First-principles data

Within r2SCAN, BiFe4Ta4Sb3 (space group P-43m) is found to have a mixing enthalpy with respect to F-43m TaFeSb and F-43m TaFeBi of 4.087 meV per atom.